{"formula": "amorphous oxide with a metal composition of In:Ga:Zn = 3:2:1", "case": "Ga atom (neighbours O at 1.85, 1.85, 1.86 and 1.89 Å; nearest metal Ga at 3.21 Å; 2.63 Å from the defect) at interstitial H (charge +1; as a hydroxyl; nearest metals Zn at 2.4 Å, In at 2.5 Å, Zn at 2.5 Å, Ga at 2.6 Å and Zn at 2.7 Å)", "xc": "HSE06 on r2SCAN geometries", "remark": "such values missed their lab check; a learned potential made the glass", "⁷¹Ga quadrupole coupling C_Q (eQV_zz/h) [MHz]": 12.7, "asymmetry parameter of the nuclear quadrupole interaction": 0.30}
{"formula": "amorphous oxide with a metal composition of In:Ga:Zn = 2:1:3", "case": "O atom (neighbours Ga at 1.87 Å (which has 4 O), Ga at 1.92 Å (4 O), Zn at 2.00 Å (4 O); 1.8 Å from the defect) at an O vacancy (charge +2; the missing O was bonded to 1 In, 1 Ga and 2 Zn; nearest metals Zn at 2.2 Å, Ga at 2.3 Å, Zn at 2.4 Å, In at 2.6 Å and Zn at 3.4 Å), 1 eV line broadening, absolute energy scale set by the measured peak of ZnO", "xc": "r2SCAN with half a core hole", "remark": "such values missed their lab check; a learned potential made the glass", "leading-edge position of the O K-edge XAS at σ_abs = 0.25 Mb [eV]": 532.36, "centre of gravity of the oxygen K-edge X-ray absorption spectrum over 528–548 eV [eV]": 538.80, "O K-edge absorption peak energy (single peak) [eV]": 535.8}
{"formula": "hydroxylated wurtzite ZnO(0001), with 5.6 bridging OH per nm²", "case": "surface O atom (bonded to H and 2 Zn; accepting an H bond from O; 0.2 Å above the adsorbate-free surface's top heavy atom) beside the adsorbed product of the step O-H* + InMe2(dmp) → O-InMe(dmp)* + CH4 (dmp = 3-dimethylaminopropyl), coverage 0.92 per nm²", "xc": "PBEsol ΔSCF on r2SCAN+rVV10 geometries", "remark": "its lab check passed, but had no case like this; the slab has an unscreened polarization field; the slab's own field lowers the top's lines by roughly 0.2 eV against the substrate's; the product may have lower forms", "binding energy E_b of the oxygen 1s level with respect to the vacuum level of the surface without adsorbates (calibrated to one measured line) [eV]": 534.52, "ΔBE(O 1s) vs. the substrate peak [eV]": 0.99}
{"formula": "Ga dangling bond with three N back-bonds and added OH near the SiO2 interface on the polar faces of GaN", "case": "depth 0.7 Å in the GaN, Ga-polar (0001) face against SiO2, interface 1", "xc": "HSE06 hybrid DFT", "remark": "one site in one model; the site was built around H, so may be tight; a lower structure may be missing; the passivant also bonds to other atoms; its depth differs with its charge; not checked against measurements", "passivation energy relative to molecular O2 and H2, E_F at GaN mid-gap, negative when exothermic [eV]": -2.72, "energy of passivation by H2O with release of 1/2 H2 (exothermic if negative), Fermi level at mid-gap of GaN [eV]": -0.11}
{"formula": "m-zirconium(IV) oxide", "case": "Y_Zr–C_O complex, charge -1, on the O site with 4 Zr at 2.15 to 2.27 Å, atom: C with 1 O at 1.57 Å, 3 Zr at 2.09 to 2.32 Å and 1 Y at 2.44 Å, part of the defect", "xc": "r2SCAN meta-GGA", "ground-state Bader charge of C [e]": -1.04}
{"formula": "reaction of [Ba(H2O)9]²⁺ with C4H4O6²⁻ in water to give [Ba(C4H4O6)(H2O)6] and 3 H2O", "case": "ligand, in any protonation state: L-tartrate", "xc": "r2SCAN-D4/SMD//B3LYP-D4 with no outer waters", "remark": "the same calculation in ωB97M-V/SMD missed its lab check; the method's mean absolute error on like measurements is 10.1 log units", "log stability constant (log₁₀ K) at 25 °C": 4.3}
{"formula": "amorphous InGaO_x (In/Ga = 1/2)", "case": "Ga atom (neighbours O at 1.91, 1.97, 2.04, 2.09 and 2.34 Å; H at 1.65 Å; nearest metal Ga at 3.04 Å; 1.65 Å from the defect) at interstitial H (charge -1; as H on metal; nearest metals Ga at 1.7 Å, Ga at 1.9 Å, In at 3.3 Å, Ga at 3.4 Å and Ga at 3.4 Å)", "xc": "LAK on r2SCAN geometries", "remark": "such values missed their lab check; a learned potential made the glass; usually not the lowest form at this charge", "⁷¹Ga quadrupole coupling C_Q (eQV_zz/h) [MHz]": -27.2, "asymmetry parameter of the nuclear quadrupole interaction": 0.45}
{"formula": "rutile germanium(IV) oxide", "sg": "P42/mnm, #136", "case": "B_i, defect charge of +3", "xc": "HSE06 (partly with r2SCAN force constants) + T-matrix", "remark": "not checked against measurements; the defect's scattering is probably a little low; a charged defect's resonance can depend on the cell's size", "lowest phonon scattering resonance frequency (sharp or broad) from phase-shift analysis [THz]": 6.2}